DFT results

Within r2SCAN, an O vacancy (charge +1; the missing O was bonded to 4 Zn; nearest metals Zn at 1.8 Å, Zn at 2.0 Å, Zn at 2.1 Å, Ga at 2.9 Å and Zn at 3.0 Å) in Ga-Zn-O in the amorphous phase (Ga:Zn at. ratio 1:2) (remark: not checked against measurements; a learned potential made the glass; this form is never the stable one in HSE06) is found to have a standard deviation of the whole ESR pattern from In, Ga and H hyperfine splittings of 1.1 mT, a standard deviation of the whole ESR pattern from In, Ga and H hyperfine splittings (without the nucleus that adds most) of 0.9 mT and a participation ratio of the spin (as a share of a cell of about 160 atoms) of 0.076. An O vacancy (charge +1; the missing O was bonded to 1 In and 2 Ga; nearest metals Ga at 1.7 Å, Ga at 2.0 Å, In at 2.3 Å, In at 3.5 Å and In at 3.5 Å) in In-Ga-O in the amorphous phase (In:Ga at. ratio 1:1) was studied in HSE06 on r2SCAN geometries (remark: not checked against measurements; a learned potential made the glass; this form is never the stable one in HSE06), where its standard deviation of the whole ESR pattern from In, Ga and H hyperfine splittings equals 69.1 mT, its standard deviation of the whole ESR pattern from In, Ga and H hyperfine splittings (without the nucleus that adds most) equals 35.1 mT and its participation ratio of the spin (as a share of a cell of about 180 atoms) equals 0.040.